Calculated properties

Al3Hf (I4/mmm), free-standing 1.16 nm thick (101) film, D022 structure, 13 atomic layers, both faces Al-terminated and cut 0.90 Å above the next Al layer / r²SCAN (remark: this method missed its lab check on elements' work functions; partly reconstructed from the ideal cut) / workfunction ϕ: 4.20 eV
organosilicate glass (SiCOH) with one methyl group to each Si (modelled as Si22C22O33H66), reaction Si-CH3 + CH3OH → Si-OCH3 + CH4 of one molecule with one Si-CH3 bond, at one 1.86 Å bond picked as typical, with the attacked Si bonded to 2 O and 2 C, and the leaving C to 3 H and 1 Si at angles of 110°, 111° and 112° to the bond / r²SCAN on r²SCAN+rVV10 geometries (remark: the same calculation in r2SCAN+rVV10 missed its lab check on reaction energies; the glass is a bond-switching model) / energy of reaction (referenced to the free gas and pristine glass, with the byproduct desorbed to the gas phase, negative when favorable): -1.25 eV
GaN, complex formed by a Li substitutional on Ga and a Sn substitutional on Ga, charge -1, Cs symmetry, local vibrational mode: the 9th highest of 9, in a phonon gap / r²SCAN / angle between the c axis and the displacement of the defect Li atom: 24 degrees
the reaction Co(acac)2* → Co(CH3C(O)CHC(CH2)O)(acac)* + H* on Si-terminated CoSi2(111) precovered with 5.4 Cl per nm², 1.49 nm² cell, acac: acetylacetonate / rev-vdW-DF2 (remark: this method missed its lab check on clean surfaces' barriers) / activation energy (Ea) relative to the adsorbed reactant state: 0.83 eV / Ea,app (from the gas-phase reactant): -1.66 eV
ordered Hf0.5Zr0.5O2 (Pc, No. 7), complex formed by a La substitutional on Zr and an O monovacancy, ordered alloy, lowest-energy configuration for each charge state / DD-r²SCAN (remark: not checked against measurements) / lowest diagonal component of the elastic dipole tensor in its principal axes, for charge state +1 and a Fermi level at the valence band edge (positive if it swells the crystal): 7.3 eV / elastic dipole P_mid (intermediate eigenvalue, positive for outward expansion of the crystal), charge +1, EF = VBM: 12.0 eV / elastic dipole tensor, max. principal value (q = +1, EF at VBM, > 0 for expansion): 13.0 eV
alpha-AlF3(11-20), ligand transfer F* + AlCl(CH3)2 → CH3* + AlFCl(CH3), which hands CH3 to a top Al atom (originally bonded to 5 F), periodic surface cell, 1.39 nm² in area / ωB97M-V//r²SCAN+rVV10 (remark: not checked against measurements) / most strongly bound state energy found, relative to the isolated reactants: -3.12 eV / reaction energy from the deepest bound state found to the separated products: 2.95 eV
an extra Al atom in amorphous GeSe2, Fermi level at mid-gap / DD-PBE0 on r²SCAN geometries (remark: not checked against measurements; a learned potential made the glass; the cell was lower at charge 0, which isn't counted; the guest binds to a flaw of the glass in some cells) / q of the most stable charge state: 1 e
bare wurtzite ZnO(10-10), C atom (in C2H6N; bonded to 3 H and N; C-N 1.45 Å) of the adsorbed product of the step Hf(NMe2)4 → Hf(NMe2)3* + NMe2*, coverage 0.75 per nm² / HSE06 ΔSCF on r²SCAN+rVV10 geometries (remark: not checked against measurements; the product may have lower forms) / C 1s binding-energy shift relative to gas-phase Hf(NMe2)4 (C bonded to 3 H and N), averaged over 8 atoms of this kind: -1.09 eV